At the r2SCAN with half a core hole level, an O atom (of a hydroxyl; neighbours Ga at 2.02 Å (which has 6 O), In at 2.23 Å (5 O), In at 2.48 Å (5 O); H at 0.981 Å; 0.98 Å from the defect) at interstitial H (charge +1; as a hydroxyl; nearest metals In at 2.3 Å, Ga at 2.4 Å, In at 2.5 Å, Ga at 2.6 Å and Ga at 2.9 Å) in InGaZnO4 (amorphous) (remark: such values missed their lab check; a learned potential made the glass) shows a shift of the onset of the O K-edge absorption (relative to the same atom without the defect) of 2.05 eV and a shift of the centroid of the O K-edge absorption (relative to the same atom without the defect) of 1.53 eV.